* Ba<sub>2</sub>CaO<sub>9</sub>Sn<sub>3</sub> (#38): MACE-MPA-0 (machine-learned potential) lowest optical phonon frequency at Γ (imaginary shown as negative) -123.6 cm^-1
* hexagonal La2O3 (P-3m1), +2% uniaxial strain along [11-20]: MACE-MPA-0 (machine-learned potential) lowest optical phonon frequency at Γ (imaginary shown as negative) 90.09 cm^-1
* AlAsO4 (P3221): PBEsol lowest optical phonon frequency at Γ (imaginary shown as negative) 47.00 cm^-1, mean electronic dielectric constant ε<sub>∞</sub> 2.750, directionally averaged long-wavelength refractive index 1.658, n<sub>e</sub> − n<sub>o</sub> 0.016; vs experimental value: refractive index = 1.596 (trigonal, at 589.6 nm)
* Al<sub>2</sub>GaSb<sub>3</sub> (#156): PET-MAD-S 1.6 (machine-learned potential) lowest optical phonon frequency at Γ (imaginary shown as negative) 43.09 cm^-1
* HfS<sub>4</sub>Sn (#10), under biaxial strain of -1.5% in the (100) plane: SevenNet-l3i5+D3(BJ) (machine-learned potential) lowest optical phonon frequency at Γ (imaginary shown as negative) 69.84 cm^-1
* rutile nickel fluoride: RPBE (remark: not the ground state) lowest optical phonon frequency at Γ (imaginary shown as negative) 31.39 cm^-1
* ordered GaP<sub>0.25</sub>As<sub>0.75</sub> (#215), lattice fixed to that of In<sub>4</sub>PAs<sub>3</sub>: PBEsol lowest optical phonon frequency at Γ (imaginary shown as negative) 83.78 cm^-1
* ordered ZnSe<sub>0.5</sub>Te<sub>0.5</sub> (#156), under biaxial strain of +3% in the (0001) plane: PET-OMat-S+D3(BJ) (machine-learned potential) lowest optical phonon frequency at Γ (imaginary shown as negative) 39.85 cm^-1
* LuNbO<sub>4</sub> (lutetium niobate) (#65): MACE-MPA-0 (machine-learned potential) lowest optical phonon frequency at Γ (imaginary shown as negative) -190.1 cm^-1
* MoO<sub>9</sub>W<sub>2</sub> (#65): PBEsol lowest optical phonon frequency at Γ (imaginary shown as negative) -392.2 cm^-1
* MgAl<sub>2</sub>H<sub>8</sub> (magnesium alanate), freestanding sheet: r²SCAN lowest optical phonon frequency at Γ (imaginary shown as negative) -242.1 cm^-1
* Cd<sub>2</sub>S<sub>3</sub>SeZn<sub>2</sub> (#156): PBEsol lowest optical phonon frequency at Γ (imaginary shown as negative) 26.31 cm^-1